formula  space group  system  functional  computed VBM–CBM gap [eV]  observed
CGe₄Sn₃  P3m1, No. 156  (11-20)-oriented surface, 6.1 Å film  hybrid DFT (HSE06)  0.00  -
orthorhombic CaTiO3  Pnma  -  HSEsol  3.77  band gap = 3.49 eV (perovskite, commercial sample)
CdMgSeTe  Cc, No. 9  -  hybrid DFT (HSE06)  2.29  -
Ba₂H₆Os  Fm-3m, No. 225  (111)-oriented surface, 18.4 Å film  hybrid DFT (HSE06)  2.46  -